{"formula": "La1 O4 Zn3", "sg": "Pm-3n", "xc": "HSE12s", "computed band gap [eV]": 0.00}
{"formula": "C10H6Al2F4N4", "sg": "C2/m", "case": "lattice fixed to that of C10H6Ga2F4N4", "xc": "r2SCAN+D3(BJ)", "computed band gap [eV]": 4.24}
{"formula": "CsCl-type PdIn", "expt.": "band gap = 0 eV (B2, a metal, no gap)", "xc": "rev-vdW-DF2", "computed band gap [eV]": 0.00}
{"formula": "As1 Au1 Ca1", "sg": "P-6m2", "case": "uniaxial [1-100] strain of -1.2%", "xc": "r2SCAN", "computed band gap [eV]": 0.00}
{"formula": "Hf1 O7 Sr3 Ti1", "sg": "I4mm", "case": "+0.75% (110) biaxial strain", "xc": "r2SCAN", "computed band gap [eV]": 2.27}
{"formula": "Sn3 Ta2 Te10", "sg": "P-3m1", "case": "+2% (0001) biaxial strain", "xc": "HSE06+D3(BJ)", "computed band gap [eV]": 0.00}
{"formula": "lanthanum zirconate pyrochlore", "case": "under 6 GPa pressure", "xc": "HSE06", "computed band gap [eV]": 5.65}
{"formula": "Na2CO3", "sg": "P63/mmc", "case": "-1% biaxial strain in the (0001) plane", "xc": "PBEsol", "computed band gap [eV]": 3.19}
{"formula": "Ag1 Al1 Ni1 Ti1", "sg": "F-43m", "xc": "HSE12", "computed band gap [eV]": 0.00}
{"formula": "In2 N3 Sc1", "sg": "P3m1", "xc": "r2SCAN0", "computed band gap [eV]": 2.55}
{"formula": "alpha-BFO", "xc": "PBEsol", "computed band gap [eV]": 0.83}
{"formula": "Cd2Hg2SeTe3", "sg": "P1", "xc": "LDA", "computed band gap [eV]": 0.00}
{"formula": "Ga4BPAs4", "sg": "Imm2", "case": "+1% biaxial strain in the (100) plane", "xc": "GW (G₀W₀@r2SCAN)", "computed band gap [eV]": 0.88}
{"formula": "Al2 Co3 Ir2 Pt1", "sg": "Pmmm", "case": "+0.5% (001) biaxial strain", "xc": "HISS", "computed band gap [eV]": 0.00}
{"formula": "Br6 Mo1 Tl1", "sg": "Fm-3m", "xc": "r2SCAN-L", "computed band gap [eV]": 0.00}
{"formula": "Zn7S2Se2Te3", "sg": "R3m", "xc": "PBEsol", "computed band gap [eV]": 0.30}